{"formula": "Sr₅Pd₂In", "sg": "Fmmm, orthorhombic", "case": "strontium-site calcium (Ca(Sr)) (3-fold site), sublattice concentration 1/20", "xc": "r²SCAN", "unit cell dimension a [Å]": 11.81, "unit-cell parameter b [Å]": 11.80, "c lattice constant [Å]": 15.38, "avg. dopant–NN distance (3 neighbors) [Å]": 3.154, "volume change per atom [%]": -0.881}
{"formula": "Co₂NiAgAl₄", "sg": "Cmmm, orthorhombic", "xc": "r²SCAN", "unit cell dimension a [Å]": 6.015, "unit-cell parameter b [Å]": 12.00, "c lattice constant [Å]": 2.786, "density ρ [g/cm³]": 6.478, "mean nearest-neighbour (NN) spacing [Å]": 2.509, "shortest interatomic distance [Å]": 2.469}